We ran r2SCAN+rVV10 on amorphous silicon calcium oxide (Si0.7Ca0.3O1.7) (remark: a learned potential made the glass; this method failed its lab check; its conductivities tend to be low) and found that its k_AF (T = 600 K) is 0.944 W/(m K).
When amorphous Si89La11 oxynitride with 21% N is calculated with r2SCAN+rVV10 (remark: a learned potential made the glass; this method failed its lab check; its conductivities tend to be low), the k_AF (T = 100 K) is 0.395 W/(m K), the k_AF (T = 150 K) is 0.572 W/(m K), the k_AF (T = 200 K) is 0.701 W/(m K), the k_AF (T = 250 K) is 0.796 W/(m K), the k_AF (T = 400 K) is 0.969 W/(m K) and the k_AF (T = 500 K) is 1.03 W/(m K).
We ran r2SCAN+rVV10 on a-Al22.6Si16.3O50.1N11 (remark: a learned potential made the glass; this method failed its lab check; its conductivities tend to be low) and found that its k_AF (T = 100 K) is 0.465 W/(m K), its k_AF (T = 150 K) is 0.716 W/(m K), its k_AF (T = 200 K) is 0.904 W/(m K), its k_AF (T = 250 K) is 1.04 W/(m K), its k_AF (T = 400 K) is 1.28 W/(m K) and its k_AF (T = 500 K) is 1.36 W/(m K).
We ran r2SCAN+rVV10 on a-(Al0.62La0.31Sc0.07)2O3 (remark: a learned potential made the glass; this method failed its lab check; its conductivities tend to be low) and found that its k_AF (T = 100 K) is 0.400 W/(m K), its k_AF (T = 150 K) is 0.587 W/(m K), its k_AF (T = 200 K) is 0.727 W/(m K), its k_AF (T = 250 K) is 0.827 W/(m K), its k_AF (T = 400 K) is 0.991 W/(m K) and its k_AF (T = 500 K) is 1.04 W/(m K).
We ran r2SCAN+rVV10 on a-Se-Ge-Te (25 at.% Ge and 20 at.% Te, balance Se) (remark: a learned potential made the glass; this method failed its lab check; its conductivities tend to be low) and found that its k_AF (T = 600 K) is 0.132 W/(m K).
We ran r2SCAN+rVV10 on a-IZO (Zn:In = 53:47) (remark: a learned potential made the glass; this method failed its lab check; its conductivities tend to be low) and found that its k_AF (T = 100 K) is 0.463 W/(m K), its k_AF (T = 150 K) is 0.595 W/(m K), its k_AF (T = 200 K) is 0.684 W/(m K), its k_AF (T = 250 K) is 0.743 W/(m K), its k_AF (T = 400 K) is 0.830 W/(m K) and its k_AF (T = 500 K) is 0.855 W/(m K).
We ran r2SCAN+rVV10 on a-Te-S-Si-Ge (35 at.% S, 15 at.% Si and 5 at.% Ge, balance Te) (remark: a learned potential made the glass; the alloy has partly unmixed; this method failed its lab check; its conductivities tend to be low) and found that its k_AF (T = 600 K) is 0.132 W/(m K).
When a-Si0.351C0.649:H (6 at.% H, 2.788 g/cc) is calculated with r2SCAN+rVV10 (remark: a learned potential made the glass; this method failed its lab check; its conductivities tend to be low), the k_AF (T = 600 K) is 1.54 W/(m K).
We ran r2SCAN+rVV10 on a-Si24.9Al15.3O34.1N25.7 (remark: a learned potential made the glass; this method failed its lab check; its conductivities tend to be low) and found that its k_AF (T = 100 K) is 0.499 W/(m K), its k_AF (T = 150 K) is 0.782 W/(m K), its k_AF (T = 200 K) is 0.996 W/(m K), its k_AF (T = 250 K) is 1.15 W/(m K), its k_AF (T = 400 K) is 1.43 W/(m K) and its k_AF (T = 500 K) is 1.53 W/(m K).
When amorphous tantalum lutetium aluminum oxide (Ta0.54Lu0.35Al0.11O2.04) is calculated with r2SCAN+rVV10 (remark: a learned potential made the glass; this method failed its lab check; its conductivities tend to be low), the k_AF (T = 600 K) is 0.841 W/(m K).
We ran r2SCAN+rVV10 on amorphous aluminum sodium phosphorus silicon oxide (Al0.54Na0.25P0.11Si0.1O1.41) (remark: a learned potential made the glass; this method failed its lab check; its conductivities tend to be low) and found that its k_AF (T = 100 K) is 0.469 W/(m K), its k_AF (T = 150 K) is 0.661 W/(m K), its k_AF (T = 200 K) is 0.795 W/(m K), its k_AF (T = 250 K) is 0.890 W/(m K), its k_AF (T = 400 K) is 1.05 W/(m K) and its k_AF (T = 500 K) is 1.10 W/(m K).
We ran r2SCAN+rVV10 on a-B0.705N0.295:H (22 at.% H, 2.413 g/cc) (remark: a learned potential made the glass; this method failed its lab check; its conductivities tend to be low) and found that its k_AF (T = 100 K) is 0.443 W/(m K), its k_AF (T = 150 K) is 0.786 W/(m K), its k_AF (T = 200 K) is 1.11 W/(m K), its k_AF (T = 250 K) is 1.38 W/(m K), its k_AF (T = 400 K) is 1.94 W/(m K) and its k_AF (T = 500 K) is 2.15 W/(m K).
When a-Te20.6O67.6W5.9La5.9 is calculated with r2SCAN+rVV10 (remark: a learned potential made the glass; this method failed its lab check; its conductivities tend to be low), the k_AF (T = 100 K) is 0.300 W/(m K), the k_AF (T = 150 K) is 0.376 W/(m K), the k_AF (T = 200 K) is 0.428 W/(m K), the k_AF (T = 250 K) is 0.465 W/(m K), the k_AF (T = 400 K) is 0.527 W/(m K) and the k_AF (T = 500 K) is 0.548 W/(m K).
When amorphous aluminum silicon boron zirconium oxide (Al0.48Si0.24B0.19Zr0.09O1.665) is calculated with r2SCAN+rVV10 (remark: a learned potential made the glass; this method failed its lab check; its conductivities tend to be low), the k_AF (T = 100 K) is 0.430 W/(m K), the k_AF (T = 150 K) is 0.621 W/(m K), the k_AF (T = 200 K) is 0.761 W/(m K), the k_AF (T = 250 K) is 0.863 W/(m K), the k_AF (T = 400 K) is 1.04 W/(m K) and the k_AF (T = 500 K) is 1.10 W/(m K).
We ran r2SCAN+rVV10 on amorphous hafnium zirconium lutetium titanium oxide (Hf0.51Zr0.29Lu0.12Ti0.08O1.94) (remark: a learned potential made the glass; this method failed its lab check; its conductivities tend to be low) and found that its k_AF (T = 600 K) is 1.02 W/(m K).
When amorphous Al69Y31 oxide is calculated with r2SCAN+rVV10 (remark: a learned potential made the glass; this method failed its lab check; its conductivities tend to be low), the k_AF (T = 100 K) is 0.475 W/(m K), the k_AF (T = 150 K) is 0.700 W/(m K), the k_AF (T = 200 K) is 0.866 W/(m K), the k_AF (T = 250 K) is 0.988 W/(m K), the k_AF (T = 400 K) is 1.19 W/(m K) and the k_AF (T = 500 K) is 1.26 W/(m K).
When a-HZO (Zr:Hf = 61:39) is calculated with r2SCAN+rVV10 (remark: a learned potential made the glass; this method failed its lab check; its conductivities tend to be low), the k_AF (T = 600 K) is 1.09 W/(m K).
We ran r2SCAN+rVV10 on a-S-Si (24 at.% Si, balance S) (remark: a learned potential made the glass; this method failed its lab check; its conductivities tend to be low) and found that its k_AF (T = 100 K) is 0.150 W/(m K), its k_AF (T = 150 K) is 0.171 W/(m K), its k_AF (T = 200 K) is 0.185 W/(m K), its k_AF (T = 250 K) is 0.194 W/(m K), its k_AF (T = 400 K) is 0.207 W/(m K) and its k_AF (T = 500 K) is 0.211 W/(m K).
When a-Si30.3Zr6.1Al1.9O33.3N28.3 is calculated with r2SCAN+rVV10 (remark: a learned potential made the glass; this method failed its lab check; its conductivities tend to be low), the k_AF (T = 600 K) is 1.23 W/(m K).
We ran r2SCAN+rVV10 on a-Al20.9Si20.1O33.6N25.3 (remark: a learned potential made the glass; this method failed its lab check; its conductivities tend to be low) and found that its k_AF (T = 600 K) is 1.61 W/(m K).
When a-Si0.441B0.103N0.456:H (32 at.% H, 2.419 g/cc) is calculated with r2SCAN+rVV10 (remark: a learned potential made the glass; this method failed its lab check; its conductivities tend to be low), the k_AF (T = 100 K) is 0.376 W/(m K), the k_AF (T = 150 K) is 0.566 W/(m K), the k_AF (T = 200 K) is 0.708 W/(m K), the k_AF (T = 250 K) is 0.816 W/(m K), the k_AF (T = 400 K) is 1.02 W/(m K) and the k_AF (T = 500 K) is 1.09 W/(m K).
When a-Se-Ge-S (26 at.% Ge and 22 at.% S, balance Se) is calculated with r2SCAN+rVV10 (remark: a learned potential made the glass; this method failed its lab check; its conductivities tend to be low), the k_AF (T = 100 K) is 0.123 W/(m K), the k_AF (T = 150 K) is 0.132 W/(m K), the k_AF (T = 200 K) is 0.136 W/(m K), the k_AF (T = 250 K) is 0.138 W/(m K), the k_AF (T = 400 K) is 0.141 W/(m K) and the k_AF (T = 500 K) is 0.141 W/(m K).
We ran r2SCAN+rVV10 on amorphous zirconium barium titanium oxide (Zr0.65Ba0.19Ti0.16O1.81) (remark: a learned potential made the glass; this method failed its lab check; its conductivities tend to be low) and found that its k_AF (T = 100 K) is 0.411 W/(m K), its k_AF (T = 150 K) is 0.571 W/(m K), its k_AF (T = 200 K) is 0.686 W/(m K), its k_AF (T = 250 K) is 0.767 W/(m K), its k_AF (T = 400 K) is 0.893 W/(m K) and its k_AF (T = 500 K) is 0.931 W/(m K).
We ran r2SCAN+rVV10 on amorphous tin gallium zinc oxide (Sn0.75Ga0.13Zn0.12O1.815) (remark: a learned potential made the glass; this method failed its lab check; its conductivities tend to be low) and found that its k_AF (T = 600 K) is 0.934 W/(m K).
We ran r2SCAN+rVV10 on amorphous aluminum strontium hafnium oxide (Al0.45Sr0.33Hf0.22O1.445) (remark: a learned potential made the glass; this method failed its lab check; its conductivities tend to be low) and found that its k_AF (T = 600 K) is 0.822 W/(m K).
When amorphous tantalum titanium silicon oxide (Ta0.73Ti0.17Si0.1O2.365) is calculated with r2SCAN+rVV10 (remark: a learned potential made the glass; this method failed its lab check; its conductivities tend to be low), the k_AF (T = 100 K) is 0.354 W/(m K), the k_AF (T = 150 K) is 0.481 W/(m K), the k_AF (T = 200 K) is 0.574 W/(m K), the k_AF (T = 250 K) is 0.643 W/(m K), the k_AF (T = 400 K) is 0.765 W/(m K) and the k_AF (T = 500 K) is 0.807 W/(m K).
When a-Te-Si (45 at.% Si, balance Te) is calculated with r2SCAN+rVV10 (remark: a learned potential made the glass; this method failed its lab check; its conductivities tend to be low), the k_AF (T = 600 K) is 0.134 W/(m K).
When a-Si26.7Ca13.8O44N15.5 is calculated with r2SCAN+rVV10 (remark: a learned potential made the glass; this method failed its lab check; its conductivities tend to be low), the k_AF (T = 100 K) is 0.446 W/(m K), the k_AF (T = 150 K) is 0.624 W/(m K), the k_AF (T = 200 K) is 0.746 W/(m K), the k_AF (T = 250 K) is 0.832 W/(m K), the k_AF (T = 400 K) is 0.980 W/(m K) and the k_AF (T = 500 K) is 1.03 W/(m K).
When amorphous tin indium magnesium oxide (Sn0.49In0.34Mg0.17O1.66) is calculated with r2SCAN+rVV10 (remark: a learned potential made the glass; this method failed its lab check; its conductivities tend to be low), the k_AF (T = 600 K) is 0.893 W/(m K).
When a-Se-Ga-Ge (26 at.% Ga and 20 at.% Ge, balance Se) is calculated with r2SCAN+rVV10 (remark: a learned potential made the glass; this method failed its lab check; its conductivities tend to be low), the k_AF (T = 100 K) is 0.195 W/(m K), the k_AF (T = 150 K) is 0.214 W/(m K), the k_AF (T = 200 K) is 0.222 W/(m K), the k_AF (T = 250 K) is 0.226 W/(m K), the k_AF (T = 400 K) is 0.231 W/(m K) and the k_AF (T = 500 K) is 0.232 W/(m K).
We ran r2SCAN+rVV10 on a-Hf27.9Al7.4O60.1N4.5 (remark: a learned potential made the glass; this method failed its lab check; its conductivities tend to be low) and found that its k_AF (T = 100 K) is 0.392 W/(m K), its k_AF (T = 150 K) is 0.550 W/(m K), its k_AF (T = 200 K) is 0.675 W/(m K), its k_AF (T = 250 K) is 0.769 W/(m K), its k_AF (T = 400 K) is 0.926 W/(m K) and its k_AF (T = 500 K) is 0.976 W/(m K).
We ran r2SCAN+rVV10 on amorphous 46Al₂O₃-23.4HfO₂-23.4ZrO₂-7.3SiO₂ (mol%) (remark: a learned potential made the glass; this method failed its lab check; its conductivities tend to be low) and found that its k_AF (T = 600 K) is 1.29 W/(m K).